r²SCAN run on Sc5TiN4 (space group C2/m) finished: elongation of the equilibrium crystal habit = 1, flatness of the minimum-surface-energy crystal shape = 1.095, percentage of total facet area from the dominant form in the equilibrium morphology = 62 %, Wulff-averaged surface energy = 1.22 J/m2, formation energy E_f of 5 nm NPs = -1.523 eV atom⁻¹, sphericity Ψ of the equilibrium particle shape = 0.82
r²SCAN run on holmium copper silicide (Ho₃Cu₇Si₄) (space group C2/m, no. 12) finished: density ρ = 8.15 g/cm^3, energy relative to competing phases = 32 meV atom⁻¹, density of states at the Fermi level = 0.29 per eV per atom
r²SCAN+U run on lithium nickel tin oxide (Li₂NiSn₃O₈) (space group R3̄m, no. 166) finished: density ρ = 5.58 g/cm^3, energy relative to competing phases = 9 meV atom⁻¹
G₀W₀@r²SCAN (with r²SCAN's spin-orbit coupling added) run on monoclinic perovskite BiScO₃ finished: calculated spin-orbit-corrected G0W0 minimum direct gap = 4.09 eV, calculated G0W0+SOC direct–fundamental gap difference = 0.16 eV
r²SCAN+rVV10 run on Ac2Ge2Te (space group R-3m) finished: heat of formation = -1.2 eV atom⁻¹
r²SCAN+rVV10 run on rucklidgeite (PbBi₂Te₄), no spin finished: heat of formation = -0.3 eV atom⁻¹; vs measured: PbBi2Te4 (R-3m): formation enthalpy -168.5 kJ/mol (298 K)
r²SCAN run on strontium gallium oxide (Sr₂GaO₄) (space group I4/mmm, no. 139), (211) facet finished: ionization energy = 4.7 eV
r²SCAN+rVV10 run on gallium molybdenum oxide (Ga₂MoO₆) (space group P4₂/mnm, no. 136) finished: position of the hole polaron level relative to the valence band edge = 1.31 eV, self-trapping energy for holes = 0.30 eV
r²SCAN run on tantalum beryllium boride (TaBeB) (space group P6₃/mmc, no. 194), (0001) facet finished: surface energy per unit area = 4.0 J/m2
HSE run on K3 O8 Ta1 (space group I4̄2m, no. 121) finished: calculated lowest direct bandgap = 5.60 eV
r²SCAN run on Ca2RhIrO6 (space group P21/c), neutral O vacancy, O-rich finished: E_form = 3.5 eV
HSE run on bismuth indium oxide (Bi₃In₅O₁₂) (space group Ia3̄d, no. 230) finished: net spin moment = 0.0 μB per atom